Relaxed structures from a DFT study of one Ar atom in amorphous Na2Si2O5

They can include metastable forms, forms that only their symmetry keeps from distorting, and reference structures, such as a clean host or a free molecule. Many lattices were held, and may come from another functional. Learned potentials proposed many of the starting structures, and made any amorphous part.

A cell of the film with one added Ar (1 Ar, 24 Na, 60 O and 24 Si atoms), relaxed in r2SCAN+rVV10:
109
Lattice="11.727 -0.1606 0.0429 -0.1636 11.0935 -0.3904 0.0427 -0.3998 11.1736" pbc="T T T"
O 5.457 1.374 0.051
O 4.362 8.548 0.166
Na 8.829 1.003 0.305
O 6.083 5.539 0.323
Na 0.404 10.517 0.361
Na 0.647 7.05 0.638
Na 9.477 7.673 0.907
O 6.886 8.317 0.985
Ar 11.326 2.289 1.209
Na 2.033 4.446 1.216
O 2.076 1.075 1.259
Na 7.788 4.22 1.305
O 2.768 6.729 1.473
Si 3.615 8.054 1.531
Si 5.782 1.609 1.719
O 5.79 3.188 1.904
O 11.317 8.639 1.871
Na 4.813 5.3 1.996
O 2.737 9.345 2.041
O 7.04 0.745 2.162
O 0.26 5.305 2.199
O 4.439 1.028 2.552
Si 2.831 1.375 2.593
O 4.84 7.884 2.626
Si 6.465 8.061 2.57
O 9.386 6.035 2.654
O 2.508 2.917 3.122
O 6.875 6.52 3.06
Si 10.886 5.613 3.249
Na 8.771 -0.102 3.525
Si 11.311 8.562 3.46
O 7.047 9.185 3.498
Si 2.352 9.935 3.496
O 9.683 1.986 3.606
Na 1.979 6.343 3.687
O 2.187 0.425 3.807
Na 0.278 2.808 3.809
O 7.986 4.236 3.833
Si 8.189 5.902 3.81
O 3.912 5.008 3.94
Na 5.734 -0.206 4.029
O 11.364 6.973 4.029
O 1.068 9.175 4.098
Si 9.276 3.296 4.346
Na 5.898 3.439 4.327
O 10.215 9.39 4.268
O 10.51 4.423 4.354
Si 3.164 3.708 4.479
O 3.61 9.726 4.487
Na 5.126 6.519 4.931
O 1.779 4.296 5.218
O 8.476 6.525 5.227
Na 8.321 8.806 5.23
O 4.003 2.662 5.309
Na -0.059 10.518 5.654
O 9.003 3.037 5.936
Si 4.119 9.508 6.029
O 5.319 10.663 6.08
Na 10.576 7.48 6.24
O 4.63 8.076 6.368
O 7.816 0.674 6.532
Si 1.117 4.638 6.681
Na 9.76 5.061 6.718
O 0.25 5.94 6.707
O 5.495 5.341 6.793
Na 3.978 1.361 7.021
Si 8.137 2.195 7.012
O 6.682 2.913 7.018
O 0.252 3.245 6.973
O 2.916 10.117 6.993
Si 6.7 10.714 6.994
O 7.442 9.352 7.208
Na 6.997 7.12 7.29
O 11.268 9.106 7.605
Si 5.817 4.11 7.705
O 0.028 0.712 7.852
O 2.298 4.734 7.878
Na 3.891 6.652 7.903
O 9.184 6.828 8.115
Si 0.453 2.22 8.214
O 4.499 3.302 8.323
O 8.969 2.139 8.371
O 2.091 2.214 8.487
Na 0.571 7.347 8.471
Si 2.679 9.678 8.592
Si 11.508 10.336 8.589
Na 9.095 8.994 8.678
O 6.366 0.369 8.782
Si 2.964 3.594 8.856
O 2.606 8.144 8.856
O 9.876 4.492 8.954
O 6.71 4.569 9.004
O 1.351 10.488 9.152
O 3.905 10.527 9.332
Si 9.678 6.058 9.427
O 11.33 2.506 9.547
Si 9.733 2.993 9.568
O 6.235 7.104 9.688
O 10.492 10.502 9.81
Si 5.592 -0.186 10.103
Si 6.863 5.647 10.222
O 10.899 6.682 10.238
O 6.295 9.648 10.26
O 3.022 3.709 10.423
Na 2.685 1.221 10.497
O 8.429 5.952 10.533
Na 5.307 3.22 10.752
O 8.983 2.769 10.924
Si 5.942 8.19 10.873

A cell of the film (24 Na, 60 O and 24 Si atoms), relaxed in r2SCAN+rVV10:
108
Lattice="11.727 -0.1606 0.0429 -0.1636 11.0935 -0.3904 0.0427 -0.3998 11.1736" pbc="T T T"
Si 5.996 8.576 -0.168
O 5.528 1.446 0.018
O 4.456 8.384 0.232
Na 0.074 10.584 0.415
O 6.331 5.515 0.521
Na 0.754 7.029 0.665
Na 9.595 7.564 0.972
O 6.97 8.432 1.149
Na 10.908 2.727 1.3
O 1.07 1.628 1.356
Na 2.086 4.572 1.418
Na 7.792 3.815 1.459
Si 3.684 8.104 1.645
Si 5.268 1.646 1.707
O 2.794 6.805 1.702
O 3.637 1.33 1.796
O 11.642 4.895 1.821
O 5.58 3.186 1.943
O 11.409 8.595 1.879
O 2.901 9.508 1.98
Na 4.874 5.375 2.078
O 6.173 0.615 2.485
Si 2.176 1.639 2.496
Si 6.515 8.231 2.742
O 9.436 6.113 2.778
O 4.893 8.011 2.766
Na 8.266 0.154 3.048
O 9.247 2.221 3.048
Si 10.941 5.45 3.112
O 2.268 3.071 3.271
O 6.951 6.718 3.273
Si 11.529 8.348 3.45
Si 2.358 10.072 3.389
O 1.863 0.435 3.589
O 7.072 9.391 3.645
O 0.007 6.864 3.776
Si 8.265 6.007 3.94
O 7.958 4.363 3.982
O 4.072 4.898 4.022
O 1.292 9.033 4.021
Si 9.243 3.29 4.197
Na 5.914 3.368 4.23
O 10.549 4.305 4.263
Na 2.332 6.623 4.367
O 10.474 9.003 4.434
Na 5.7 -0.004 4.478
Si 3.213 3.646 4.534
O 3.512 10.204 4.527
Na 5.266 6.439 5.024
O 4.059 2.45 5.171
Na 8.488 8.93 5.239
O 8.601 6.577 5.369
O 2.104 4.369 5.526
Na 0.145 10.429 5.617
O 9.074 2.73 5.745
O 3.922 7.931 5.923
Si 3.857 9.493 5.971
Na 10.688 7.41 6.202
O 5.253 10.346 6.299
O 7.647 0.624 6.571
Na 9.958 4.893 6.701
O 0.373 5.937 6.783
Si 1.25 4.642 6.855
Si 8.174 2.126 6.96
O 5.597 5.446 6.995
Na 3.91 1.362 7.053
O 6.838 3.041 7.06
O 0.359 3.264 7.117
O 2.797 10.156 7.059
Si 6.677 10.574 7.077
Na 7.309 6.97 7.334
O 7.533 9.276 7.284
O 11.378 9.056 7.597
O 0.179 0.672 7.833
Si 5.922 4.16 7.835
Na 3.819 6.648 7.794
O 9.355 6.676 8.135
O 2.328 4.755 8.151
O 9.061 2.064 8.318
Si 0.594 2.165 8.275
O 4.58 3.327 8.381
Na 0.687 7.35 8.504
O 2.216 2.184 8.61
Na 9.263 8.794 8.635
Si 11.55 10.307 8.562
Si 2.668 9.704 8.666
O 6.445 0.281 8.867
O 2.717 8.168 8.904
Si 3.065 3.577 9.021
O 10.033 4.379 9.004
O 6.787 4.535 9.176
O 1.325 10.449 9.285
O 3.88 10.588 9.384
Si 9.855 5.957 9.465
O 11.432 2.347 9.626
Si 9.857 2.88 9.562
O 10.418 10.483 9.678
O 6.476 7.101 9.861
Si 5.569 -0.189 10.169
O 11.063 6.635 10.241
Na 8.584 0.452 10.297
Si 7.049 5.619 10.383
O 6.263 9.655 10.366
O 3.138 3.659 10.588
O 8.636 5.858 10.594
Na 2.573 1.223 10.806
Na 5.375 3.303 10.848
O 9.142 2.563 10.931

A cell of the film (24 Na, 60 O and 24 Si atoms), relaxed in r2SCAN+rVV10:
108
Lattice="11.727 -0.1606 0.0429 -0.1636 11.0935 -0.3904 0.0427 -0.3998 11.1736" pbc="T T T"
Si 5.966 8.563 -0.263
O 5.526 1.425 0.002
O 4.427 8.421 0.175
Na 10.622 1.613 0.363
O 6.276 5.488 0.422
Na 0.348 10.289 0.393
Na 0.715 6.935 0.688
Na 9.568 7.584 0.928
O 6.945 8.376 1.047
O 1.028 1.537 1.365
Na 7.753 3.833 1.353
Na 2.19 4.621 1.414
Si 3.671 8.12 1.585
O 3.634 1.299 1.745
Si 5.273 1.649 1.667
O 2.796 6.815 1.654
O 5.519 3.2 1.899
O 11.387 8.529 1.931
O 2.841 9.498 1.934
O 0.026 5.083 1.957
Na 4.902 5.399 2.043
O 6.157 0.665 2.522
Si 2.2 1.558 2.456
Si 6.513 8.204 2.64
O 9.413 6.128 2.749
O 4.883 8.061 2.707
Na 11.6 2.796 2.825
Na 8.268 0.132 2.872
O 9.356 2.18 3.057
O 2.172 3.004 3.234
Si 10.905 5.516 3.179
O 6.888 6.673 3.173
Si 2.357 10.035 3.378
Si 11.496 8.373 3.514
O 7.15 9.338 3.519
O 1.866 0.401 3.58
O 7.891 4.335 3.847
O 3.953 4.885 3.93
Si 8.198 5.986 3.866
O 11.634 6.747 3.963
O 1.297 9.011 4.035
Na 5.823 3.311 4.196
Si 9.157 3.287 4.159
O 10.47 4.31 4.267
Na 2.279 6.642 4.35
Na 5.792 -0.142 4.454
Si 3.105 3.655 4.503
O 10.485 9.096 4.491
O 3.536 10.176 4.479
Na 5.215 6.404 4.945
O 3.934 2.486 5.188
Na 8.466 8.934 5.21
O 8.509 6.535 5.31
O 1.956 4.401 5.433
O 8.943 2.758 5.687
Na 0.24 10.358 5.732
O 3.877 7.891 5.853
Si 3.864 9.455 5.928
O 5.274 10.267 6.237
Na 10.611 7.451 6.283
O 7.613 0.598 6.491
Na 9.828 4.938 6.671
Si 1.157 4.619 6.82
O 0.26 5.901 6.798
Si 8.078 2.111 6.905
O 5.551 5.421 6.908
O 6.704 2.977 6.984
O 2.821 10.13 7.024
Si 6.678 10.56 7.044
Na 3.958 1.353 7.058
O 0.326 3.202 7.068
O 7.537 9.267 7.248
Na 7.271 6.995 7.331
Na 3.799 6.612 7.728
O 11.407 9.022 7.686
Si 5.864 4.145 7.769
O 0.173 0.626 7.897
O 2.273 4.739 8.082
O 9.33 6.789 8.143
O 8.996 2.131 8.216
Si 0.53 2.148 8.275
O 4.523 3.345 8.363
Na 0.702 7.299 8.515
O 2.15 2.191 8.633
Si 2.74 9.675 8.64
Si -0.106 10.425 8.604
O 6.39 0.311 8.771
Na 9.165 8.963 8.774
O 9.954 4.423 8.921
O 2.755 8.134 8.86
Si 3.004 3.588 8.996
O 6.783 4.534 9.07
O 1.428 10.429 9.294
Si 9.821 5.991 9.432
O 3.94 10.56 9.351
Si 9.724 2.921 9.488
O 11.313 2.364 9.577
O 6.393 7.07 9.766
O 10.616 10.439 9.869
Si 5.638 -0.183 10.121
Si 7.009 5.607 10.297
O 11.047 6.593 10.25
O 6.288 9.629 10.29
O 8.582 5.897 10.545
O 3.097 3.691 10.562
Na 2.614 1.197 10.772
Na 5.359 3.267 10.773
O 9.042 2.664 10.871

A cell of the film with one added Ar (1 Ar, 24 Na, 60 O and 24 Si atoms), relaxed in r2SCAN+rVV10:
109
Lattice="11.9785 -0.1079 0.102 -0.11 11.6642 -0.7578 0.1004 -0.7561 10.7014" pbc="T T T"
O 2.886 7.893 -0.358
O 4.642 5.924 -0.333
O 9.945 9.936 -0.253
Na 1.334 10.468 -0.29
Si 8.422 9.386 -0.163
O 7.406 10.678 -0.074
Si 4.406 7.486 0.014
O 4.04 1.729 0.566
O 2.158 4.284 0.929
O 9.773 6.288 0.898
O 10.512 0.955 0.971
Na 4.348 3.994 1.008
O 8.188 8.5 1.157
Na 0.333 2.744 1.313
Na 11.832 7.576 1.257
Na 8.747 2.442 1.385
O 1.665 0.898 1.457
O 7.022 6.238 1.498
Si 8.523 6.913 1.625
O 4.737 7.663 1.608
O 0.528 9.802 1.701
Si 3.154 1.193 1.851
Na 6.208 9.657 1.876
Si 5.68 6.501 2.394
O 3.937 -0.126 2.504
Na 11.74 0.465 2.733
O 4.81 5.25 2.785
Na 10.689 4.925 2.882
O 3.386 2.357 3.024
O 8.317 3.897 3.032
Na 2.382 4.929 2.973
O 0.63 6.383 3.087
O 8.809 7.092 3.239
Si 0.88 9.979 3.216
Si 3.84 11.015 3.31
Ar 7.888 0.427 3.549
O 11.924 2.834 3.603
Na 5.938 3.464 3.615
O 2.488 10.087 3.592
O 6.165 7.377 3.705
O 5.098 10.168 3.708
Na 3.904 8.23 4.086
O 0.262 8.797 4.184
Si 0.575 7.19 4.439
Si 7.658 7.169 4.436
O 0.325 -0.305 4.587
Si 8.351 4.205 4.593
Si 3.366 2.241 4.674
Na 10.061 8.783 4.89
O 3.774 0.678 5.042
Si 0.323 2.87 5.033
O 7.555 5.638 5.015
O 9.899 4.506 5.056
O 9.809 11.15 5.233
O 1.885 2.421 5.304
O 4.352 3.304 5.296
O 2.003 7.216 5.272
O 7.957 8.382 5.366
O 7.626 3.126 5.522
O 11.379 6.605 5.58
O 0.268 4.269 5.899
Si 11.397 0.022 5.989
O 11.412 1.663 6.01
Na 5.949 9.196 5.972
Na 5.507 5.425 6.138
Si 10.924 5.129 6.168
Na 2.689 10.937 6.172
Na 8.894 1.474 6.419
O 3.718 8.85 6.362
Na 5.855 2.307 6.673
Si 2.417 8.005 6.674
Na 8.61 9.92 6.815
O 10.587 8.979 7.106
O 0.319 -0.404 7.186
O 1.268 9.033 7.239
Na 3.003 3.908 7.259
O 6.13 7.295 7.324
Si 11.871 9.787 7.441
Na 8.257 4.171 7.606
O 10.296 5.182 7.616
O 2.546 6.833 7.796
O 5.181 4.094 7.923
O 6.644 10.346 8.067
O 7.635 1.988 8.203
Na 4.585 9.469 8.419
Na 10.498 7.252 8.478
Si 6.726 7.1 8.747
O 5.17 1.214 8.87
Na 0.821 0.951 9.027
O 11.758 10.467 8.973
O 7.04 5.518 9.14
O 3.036 -0.368 9.173
O 2.117 4.796 9.23
O 8.167 7.816 9.172
O 2.816 2.297 9.321
Si 5.792 4.459 9.321
Si 1.915 6.415 9.257
Si 6.633 1.762 9.393
O 9.207 -0.682 9.597
Si 3.746 0.964 9.648
O 0.446 6.868 9.604
Na 11.006 4.671 9.727
O 0.308 2.94 9.911
O 5.6 7.637 9.903
Si 10.371 10.707 9.851
Si 7.605 -0.763 10.023
Si 1.818 3.425 10.118
O 6.303 3.164 10.206
O 7.195 0.736 10.571

A cell of the film with one added Ar (1 Ar, 24 Na, 60 O and 24 Si atoms), relaxed in r2SCAN+rVV10:
109
Lattice="11.9785 -0.1079 0.102 -0.11 11.6642 -0.7578 0.1004 -0.7561 10.7014" pbc="T T T"
O 4.613 5.952 -0.315
O 2.855 7.928 -0.347
O 9.886 9.832 -0.303
Na 1.445 10.473 -0.293
Si 8.338 9.351 -0.25
Si 4.403 7.54 -0.058
O 7.375 10.673 -0.11
O 4.085 1.713 0.589
O 9.594 6.146 0.832
Na 7.983 4.188 0.868
O 2.201 4.266 1.038
O 10.517 0.772 1.126
O 8.087 8.455 1.066
Na 4.439 3.951 1.349
Na 11.919 7.596 1.329
O 1.697 0.932 1.405
Na 0.335 2.734 1.41
O 4.845 7.843 1.483
O 6.968 6.178 1.571
Si 8.456 6.924 1.605
O 0.662 9.799 1.768
Si 3.171 1.211 1.869
Na 6.288 9.732 2.045
Si 5.622 6.666 2.404
O 3.869 -0.127 2.575
Na 11.939 0.271 2.687
Na 9.487 1.897 2.796
O 8.525 3.888 2.949
Na 10.662 4.973 2.881
O 4.616 5.584 2.905
O 3.376 2.392 3.012
Ar 6.757 1.129 3.067
Na 2.445 5.021 3.079
O 0.606 6.352 3.153
O 8.828 7.164 3.186
Si 0.906 9.971 3.31
Si 3.828 11.089 3.403
O 11.524 2.629 3.61
O 6.227 7.613 3.613
O 2.478 10.171 3.771
O 5.078 10.235 3.813
O 0.113 11.302 3.875
Na 3.915 8.264 4.177
O 0.279 8.764 4.228
Si 7.653 7.196 4.381
Si 8.296 4.235 4.491
Si 0.605 7.167 4.505
Si 3.258 2.303 4.656
O 7.398 5.626 4.765
Si 0.139 2.754 4.985
O 9.79 4.734 5.028
Na 10.093 8.721 4.96
O 3.806 0.792 5.082
O 1.684 2.253 5.057
O 2.054 7.227 5.297
O 9.729 11.082 5.275
O 4.013 3.462 5.392
O 8.015 8.305 5.41
O 7.717 3.118 5.464
O 11.459 6.602 5.697
O 0.155 4.188 5.78
Na 5.373 5.29 5.873
Si 11.315 -0.039 6.05
Na 5.98 9.147 6.002
O 11.299 1.602 6.084
Si 10.883 5.124 6.159
Na 2.694 10.932 6.236
Na 8.83 1.437 6.482
Na 5.784 2.396 6.496
O 3.745 8.822 6.475
Si 2.43 7.982 6.733
Na 8.618 9.836 6.87
O 0.267 -0.432 7.239
O 6.191 7.103 7.152
O 10.595 8.936 7.168
Na 2.955 4.021 7.342
O 1.282 9.023 7.279
Na 8.179 4.224 7.505
Si 11.871 9.755 7.504
O 10.299 5.118 7.63
O 2.476 6.769 7.821
O 5.139 4.105 7.909
O 6.682 10.35 8.037
O 7.542 2.062 8.157
Na 10.484 7.199 8.506
Na 4.587 9.592 8.47
Si 6.689 7.034 8.62
O 5.098 1.204 8.843
O 11.76 10.424 9.039
Na 0.786 0.942 9.123
O 8.098 7.802 9.074
O 2.995 -0.37 9.239
O 7.007 5.491 9.168
Si 6.555 1.759 9.339
Si 5.722 4.461 9.316
O 2.079 4.79 9.339
Si 1.876 6.407 9.311
O 2.779 2.295 9.393
O 9.232 -0.66 9.637
Si 3.713 0.968 9.694
Na 11.055 4.647 9.707
O 0.406 6.852 9.668
O 5.512 7.635 9.679
Si 10.358 10.63 9.906
Si 7.614 -0.73 10.008
O 0.305 2.937 10.055
O 6.24 3.157 10.207
Si 1.826 3.414 10.238
O 7.157 0.759 10.505

A cell of the film with one added Ar (1 Ar, 24 Na, 60 O and 24 Si atoms), relaxed in r2SCAN+rVV10:
109
Lattice="11.9785 -0.1079 0.102 -0.11 11.6642 -0.7578 0.1004 -0.7561 10.7014" pbc="T T T"
O 9.962 9.922 -0.276
Na 1.324 10.458 -0.285
Si 4.546 7.577 -0.17
Si 8.441 9.35 -0.236
O 7.42 10.633 -0.101
O 4.026 1.76 0.597
O 9.835 6.248 0.861
O 10.491 0.936 1.003
Na 4.277 4.082 1.012
O 2.082 4.284 0.979
O 8.221 8.443 1.07
Na 0.256 2.711 1.283
Na 11.647 7.711 1.253
O 1.637 0.92 1.427
Na 8.702 2.363 1.418
O 5.018 7.804 1.376
O 7.118 6.148 1.468
Si 8.583 6.879 1.573
O 0.501 9.864 1.731
Si 3.113 1.218 1.865
Ar 2.389 7.362 2.054
Na 6.411 9.633 2.11
Si 5.758 6.583 2.268
O 3.875 -0.103 2.533
O 4.824 5.398 2.707
Na 11.754 0.456 2.75
Na 10.579 4.849 2.863
O 3.316 2.38 3.044
O 8.381 3.803 3.078
Na 1.984 4.686 3.085
O 8.881 7.121 3.178
O 0.313 6.228 3.314
Si 0.862 9.989 3.251
Si 3.804 11.033 3.333
O 0.034 2.977 3.531
Na 5.942 3.608 3.543
O 6.249 7.507 3.549
O 2.466 10.09 3.643
O 5.073 10.208 3.747
Na 3.973 8.223 4.168
O 0.209 8.782 4.166
Si 7.693 7.222 4.342
Si 0.467 7.183 4.545
O 0.327 -0.285 4.623
Si 8.363 4.237 4.613
Si 3.38 2.27 4.691
O 7.52 5.674 4.851
Na 10.059 8.884 4.879
O 3.728 0.698 5.066
Si 0.352 2.916 5.08
O 9.89 4.611 5.094
O 1.972 7.275 5.235
O 4.426 3.308 5.251
O 7.983 8.446 5.266
O 1.93 2.534 5.378
O 7.633 3.217 5.6
O 11.385 6.689 5.839
O 0.253 4.31 5.943
O 9.919 -0.455 5.998
Si 11.404 0.065 6.015
O 11.437 1.703 6.031
Na 5.971 9.155 6.025
Na 5.603 5.279 6.071
Si 10.909 5.161 6.247
Na 2.702 10.941 6.191
Na 8.872 1.499 6.407
O 3.735 8.811 6.43
Na 5.861 2.284 6.673
Si 2.393 7.998 6.664
Na 8.609 9.946 6.796
O 6.355 7.149 7.112
O 10.586 9.05 7.107
O 0.33 -0.36 7.207
O 1.275 9.061 7.241
Na 2.986 4 7.274
Si 11.882 9.828 7.455
Na 8.302 4.095 7.681
O 10.279 5.142 7.695
O 2.441 6.753 7.708
O 5.187 4.07 7.91
O 6.65 10.326 8.054
O 7.627 1.946 8.219
Na 10.592 7.266 8.414
Na 4.538 9.57 8.478
Si 6.848 7.048 8.58
O 5.158 1.203 8.891
Na 0.859 0.964 9.038
O 11.769 10.497 8.989
O 7.093 5.485 9.099
O 8.254 7.795 9.073
O 3.002 -0.313 9.19
Si 5.82 4.452 9.292
O 2.108 4.852 9.319
Si 1.947 6.474 9.25
Si 7.495 10.882 9.259
Si 6.621 1.746 9.41
O 2.84 2.361 9.364
O 9.208 -0.674 9.603
O 5.681 7.668 9.616
Si 3.733 1.004 9.679
Na 11.049 4.681 9.743
O 0.518 6.989 9.673
O 0.306 2.941 9.889
Si 10.371 10.706 9.857
O 3.14 7.275 10.138
O 6.299 3.161 10.206
Si 1.797 3.451 10.152
O 4.78 5.222 10.304
O 7.172 0.706 10.582

A cell of the film with one added Ar (1 Ar, 24 Na, 60 O and 24 Si atoms), relaxed in r2SCAN+rVV10:
109
Lattice="11.9785 -0.1079 0.102 -0.11 11.6642 -0.7578 0.1004 -0.7561 10.7014" pbc="T T T"
O 4.723 5.787 -0.274
O 3.038 7.814 -0.247
O 10 10.012 -0.179
Na 1.043 10.378 -0.233
Si 8.542 9.315 -0.085
O 7.407 10.505 -0.109
Si 4.54 7.356 0.067
O 3.778 1.804 0.564
O 10.421 1.055 0.919
Na 4.176 4.008 1.049
O 2.002 4.595 0.956
O 9.868 6.251 1.044
Na 0.055 7.509 1.217
Na 8.588 2.469 1.314
Na 0.282 2.797 1.253
O 8.324 8.491 1.28
O 1.499 0.877 1.579
O 7.125 6.215 1.603
O 4.837 7.585 1.656
Si 8.618 6.899 1.755
O 0.569 9.627 1.768
Na 6.237 9.607 1.83
Si 2.987 1.241 1.896
O 3.858 -0.009 2.549
Si 5.755 6.431 2.468
Na 11.552 0.583 2.779
O 4.882 5.171 2.819
O 8.33 3.841 3.049
Na 10.734 4.897 2.971
O 3.243 2.423 3.068
Na 2.327 4.877 3.071
O 0.654 6.376 3.214
Si 0.858 9.951 3.264
Si 3.808 11.082 3.318
O 8.854 7.082 3.373
O 11.937 2.888 3.606
Na 5.9 3.361 3.647
O 5.089 10.218 3.615
O 2.456 10.178 3.664
O 6.172 7.336 3.781
O 0.09 11.322 3.769
Na 3.886 8.246 3.99
O 0.28 8.799 4.304
Si 7.652 7.137 4.531
Si 8.327 4.148 4.607
Si 0.57 7.188 4.558
Si 3.282 2.267 4.722
Na 10.033 8.734 4.892
Si 0.266 2.846 5.047
O 7.559 5.585 5.042
O 3.834 0.741 5.075
O 9.862 4.426 5.134
O 9.698 11.102 5.183
O 1.794 2.307 5.361
O 4.231 3.364 5.352
O 1.99 7.211 5.407
O 7.902 8.379 5.438
O 7.541 3.068 5.498
Na 5.999 9.603 5.644
O 11.352 6.558 5.659
Si 11.282 -0.008 5.929
O 11.271 1.639 5.93
O 0.228 4.215 5.961
Na 5.556 5.288 6.138
Si 10.888 5.079 6.232
O 3.788 8.933 6.225
Na 2.658 11.054 6.182
Na 8.764 1.389 6.386
Na 5.76 2.232 6.678
Si 2.482 8.147 6.677
Na 8.668 9.844 6.845
O 0.214 -0.364 7.126
O 10.656 8.954 7.109
O 1.347 9.194 7.21
Na 3.113 3.962 7.396
O 6.478 6.905 7.448
Si 11.887 9.851 7.433
Na 8.179 4.077 7.558
O 10.253 5.144 7.679
O 2.779 7.116 7.91
O 5.348 4.027 7.984
Na 5.09 8.545 7.97
O 6.663 10.155 7.992
O 7.51 1.808 8.208
Na 10.655 7.237 8.471
Na 0.567 1.163 8.805
O 5.015 1.122 8.892
Si 7.01 6.789 8.905
O 11.706 10.561 8.941
O 2.551 0.127 8.999
O 1.993 5.011 9.17
Si 7.442 10.726 9.23
Si 2.019 6.634 9.297
O 8.401 7.587 9.325
Si 6.509 1.574 9.406
O 2.96 2.697 9.419
Si 5.897 4.285 9.433
O 7.257 5.229 9.382
O 9.151 -0.744 9.589
Si 3.536 1.165 9.627
O 0.62 7.276 9.633
Na 10.757 4.564 9.792
Si 10.333 10.765 9.836
O 0.31 3.056 9.869
Ar 3.959 9.813 9.878
O 5.817 7.394 9.952
Si 1.77 3.662 10.121
O 6.274 2.945 10.305
O 7.045 0.515 10.56

A cell of the film (24 Na, 60 O and 24 Si atoms), relaxed in r2SCAN+rVV10:
108
Lattice="11.9785 -0.1079 0.102 -0.11 11.6642 -0.7578 0.1004 -0.7561 10.7014" pbc="T T T"
O 2.895 7.897 -0.361
O 4.654 5.93 -0.333
Na 1.354 10.46 -0.29
Si 8.43 9.391 -0.15
O 9.957 9.93 -0.243
Si 4.414 7.492 0.015
O 7.426 10.695 -0.047
O 4.045 1.731 0.573
O 2.164 4.274 0.932
O 9.775 6.289 0.897
O 10.524 0.948 0.973
Na 4.356 3.999 1.007
O 8.193 8.5 1.166
Na 0.332 2.743 1.316
Na 11.839 7.572 1.27
Na 8.753 2.416 1.403
O 1.667 0.9 1.45
O 7.023 6.239 1.501
Si 8.525 6.91 1.629
O 4.742 7.671 1.61
O 0.564 9.798 1.705
Si 3.152 1.199 1.856
Na 6.224 9.69 1.875
Si 5.682 6.506 2.396
O 3.932 -0.117 2.517
Na 11.749 0.454 2.732
O 4.809 5.257 2.786
Na 10.689 4.917 2.892
O 3.376 2.362 3.032
O 8.326 3.893 3.019
Na 2.388 4.917 2.979
O 0.638 6.372 3.083
O 8.811 7.08 3.243
Si 0.892 9.976 3.225
Si 3.847 11.028 3.323
O 11.917 2.827 3.605
Na 5.92 3.474 3.631
O 2.494 10.104 3.622
O 6.169 7.377 3.711
O 5.11 10.181 3.711
Na 3.909 8.236 4.081
O 0.269 8.786 4.181
Si 0.579 7.179 4.436
Si 7.66 7.156 4.441
O 0.314 -0.316 4.589
Si 8.344 4.188 4.583
Si 3.353 2.247 4.683
Na 10.066 8.766 4.901
Si 0.31 2.857 5.037
O 7.544 5.619 5.009
O 3.794 0.694 5.054
O 9.885 4.489 5.07
O 9.797 11.131 5.229
O 1.868 2.395 5.311
O 4.321 3.329 5.305
O 2.004 7.207 5.273
O 7.965 8.361 5.379
O 7.605 3.1 5.489
O 11.375 6.59 5.566
O 0.258 4.256 5.903
Si 11.382 0.01 5.989
O 11.391 1.651 6.006
Na 5.955 9.197 5.962
Na 5.484 5.443 6.132
Si 10.917 5.122 6.17
Na 2.68 10.932 6.171
Na 8.873 1.457 6.389
O 3.724 8.842 6.357
Na 5.843 2.305 6.671
Si 2.421 7.999 6.672
Na 8.617 9.906 6.827
O 10.593 8.962 7.114
O 0.307 -0.409 7.188
O 1.277 9.033 7.233
Na 3.011 3.898 7.274
O 6.134 7.301 7.329
Si 11.874 9.777 7.444
Na 8.244 4.178 7.578
O 10.292 5.189 7.619
O 2.548 6.829 7.796
O 5.198 4.103 7.921
O 6.651 10.337 8.086
O 7.635 1.992 8.192
Na 4.59 9.465 8.417
Na 10.5 7.249 8.504
Si 6.732 7.109 8.751
O 5.178 1.214 8.877
Na 0.826 0.939 9.042
O 11.768 10.454 8.977
O 7.052 5.528 9.145
O 3.046 -0.373 9.178
O 2.128 4.793 9.237
O 8.168 7.832 9.18
O 2.822 2.292 9.322
Si 5.805 4.466 9.321
Si 1.922 6.412 9.26
Si 6.642 1.767 9.39
O 9.218 -0.691 9.603
O 0.454 6.862 9.612
Si 3.753 0.961 9.654
Na 11.005 4.66 9.726
O 0.315 2.937 9.912
O 5.608 7.646 9.908
Si 10.383 10.699 9.855
Si 7.617 -0.762 10.034
Si 1.825 3.42 10.121
O 6.314 3.169 10.203
O 7.21 0.743 10.567
